revTPSS predicts that tetragonal Co2Ni3 (space group I4/mmm) has an E_form of -0.01 eV per atom. r²SCAN+rVV10 predicts that HfPt2Se5Te (space group Cm) has an E_form of -0.71 eV per atom. rev-vdW-DF2 gives monoclinic NbW3S4Te4 (space group Pm) an E_form of -0.55 eV per atom. DFT-LDA gives monoclinic Ba2SbSnAs (space group P21/m) (remark: doubtful: it includes the strain energy of another functional's geometry) an E_form of -0.80 eV per atom. DFT (PBEsol) gives TaMoRuCo5 (space group Pmm2) an E_form of -0.15 eV per atom. vdW-DF2 predicts that tetragonal Mg2Pt9Ir (space group P4/mmm) (remark: doubtful: it includes the strain energy of another functional's geometry) has an E_form of -0.25 eV per atom. DFT (PBEsol) gives trigonal V2PdAuS4 (space group P-31m) an E_form of -0.80 eV per atom. PET-MAD-S 1.6 (machine-learned potential) gives cubic PdSi2 (space group Fm-3m) an E_form of -0.14 eV per atom.